When the recoil ejection of O from the surface of bare rutile TiO2(110) (kick 50° from the outward normal at a random open azimuth to the O atom, which has 2 O-Ti bonds to the surface and is outermost, 1.15 nm² cell at 0 K) is calculated with r²SCAN molecular dynamics (remark: not checked against measurements; from the kinematics of one elastic head-on hit from behind, so not a sputtering threshold), the minimum He ion energy needed to transfer the threshold recoil energy is 16.9 eV, the minimum Ne ion energy needed to transfer the threshold recoil energy is 11.0 eV, the minimum Ar ion energy needed to transfer the threshold recoil energy is 13.2 eV, the minimum Kr ion energy needed to transfer the threshold recoil energy is 20.1 eV, the minimum Xe ion energy needed to transfer the threshold recoil energy is 27.9 eV and the lowest primary electron energy able to impart the threshold recoil is 73.5 keV.